GAM predicts that a rhombohedral TlLuS2(11-20) slab (R-3m) (3.9 Å thick) has an ionization energy of 5.60 eV.
DFT-PBEsol predicts that Co2Pt2Ni5 (C2/m) has a calculated band gap of 0.00 eV.
DFT-r2SCAN predicts that Hf substituting for V in AlB2-type VB2 (P6/mmm) (1 in 8) has a substitution energy of 0.00 eV.
DFT-HSE06 predicts that a neutral In vacancy (V_In) in trigonal In2Cu3 (P-3m1) (45-atom simulation cell, Cu-rich chemical potentials) (remark: doubtful: it includes the strain energy of another functional's geometry) has an E_form of 1.13 eV.
vdW-DF3-opt1 predicts that an As-on-S substitution (As_S) (site 1 of 4) in trigonal Hf4S4Se3Te (P3m1) (1 in every 12 substituted) has a N(E) within ~0.4 eV of E_F of 0.210 states/eV per atom.
DFT-PBEsol predicts that the (010) surface of La2WN4 (Fddd) (8.0 Å film) has an EA of 3.37 eV.
DFT-r2SCAN predicts that orthorhombic ZrAgScS4 (Imma) has a hole conductivity effective mass (directional harmonic mean) of 0.412 m₀.
r2SCAN+D3(BJ)-ATM gives a Br-on-O substitution (Br_O) in cubic ZrBaO3 (1 in every 24 substituted) (remark: doubtful) a total spin magnetic moment of the cell of 0.001 μB and a maximum local spin moment of 0.018 μB.